Computed values

| Crystal | Space group | Case | Theory | Remark | Result |
|---|---|---|---|---|---|
| BH<sub>3</sub> adsorbed on the Ru (10-15) facet | - | - | optB88-vdW//rev-vdW-DF2 | the same calculation in rev-vdW-DF2 missed its lab check on binding energies | harmonic ΔG<sub>ads</sub> at 200 °C, 10 Pa -1.54 eV; harmonic ΔG<sub>ads</sub> at 300 °C, 10 Pa -1.30 eV; harmonic ΔG<sub>ads</sub> at 400 °C, 10 Pa -1.05 eV |
| one W atom on free-standing monolayer 1H-WSe2 with a vacancy of one W and all its six Se neighbours | - | - | RPBE on r2SCAN+rVV10 geometries | the same calculation in r2SCAN+rVV10 missed its lab check; the empty opening is metastable | binding strength at the deepest site, measured from the isolated atom (positive if bound) 8.37 eV; energy at the penetration transition state, referenced to the free atom -7.41 eV; relative energy of the deepest site (zero: adatom on pristine sheet) -7.78 eV; ΔE<sub>TS</sub> for passing through the sheet (ref. adatom on pristine sheet) -6.82 eV |
| RuCpEt(CO)2 adsorbed on bare monoclinic WO3(001) | - | coverage 0.92 per nm², intact | r2SCAN+rVV10 | - | minimum O-W distance between adsorbate O and surface W 2.47 angstrom; largest Δd(Ru-C) on adsorption -0.024 angstrom; largest Δd(C-O) on adsorption 0.018 angstrom |
| SrMg | Pm-3m, #221 | r2SCAN structure | LAK + Boltzmann transport with a constant mean free path | not checked against measurements | transverse orbital magnetoresistance Δρ/ρ at Bλ = 100 T nm (averaged over three axes) 1.8 %; transverse orbital magnetoresistance Δρ/ρ at Bλ = 1000 T nm (averaged over three axes) 33 %; ordinary (orbital) longitudinal magnetoresistance averaged over three axes at a field–mean-free-path product of 100 T nm 0.38 %; ordinary (orbital) longitudinal magnetoresistance averaged over three axes at a field–mean-free-path product of 1000 T nm 5.7 % |
| alpha-quartz SiO<sub>2</sub> | P3<sub>2</sub>21, #154 | nitrogen–nitrogen complex (N<sub>O</sub>–N<sub>O</sub>), charge +1, spin 1/2, about C1 symmetry, nucleus: N with 1 N at 1.38 Å and 2 Si at 1.81 to 1.87 Å, part of the defect and with the most spin | DD-PBE0 on HSE06 geometries | - | ¹⁴N isotropic hyperfine coupling constant 28.1 MHz; ¹⁴N anisotropic hyperfine constant b (A∥ = a + 2b) 25.6 MHz; ¹⁴N quadrupole coupling constant e²qQ/h 3.88 MHz; atomic spin population (Voronoi partitioning) 0.469 electrons |
| P42/nmc tetragonal Hf<sub>0.5</sub>Zr<sub>0.5</sub>O<sub>2</sub>, Al on 6.25% of cation sites, compensating O vacancies on 1.56% of O sites | - | stress-free, one quasi-random Hf15Zr15Al2O63 cell | r2SCAN+rVV10 | not checked against measurements | smallest of the three pseudocubic lattice parameters 5.049 angstrom; intermediate-length cell edge in the pseudocubic setting 5.052 angstrom; longest pseudocubic lattice parameter 5.183 angstrom |
| reaction WOCl(g) → WCl(g) + O(g) | - | - | B2GP-PLYP-D3(BJ)//ωB97X-D3(BJ) | not checked against measurements | 0 K bond dissociation energy 7.78 eV |
| gaseous MgEt2 | - | name: diethylmagnesium | CCSD(T)//ωB97X-D3(BJ) | not checked against measurements | ionisation energy (vertical) 8.10 eV; AIE 7.62 eV; EA_adiab 0.16 eV; vertical detachment energy of the anion 0.58 eV |